zinc-blende GaAs (F-43m), Er on Ga's site / DFT-HSE06 / minimum Er–As interatomic distance in charge state 0: 2.67 angstrom / erbium displacement from the lattice site in the 0 charge state: 0.20 angstrom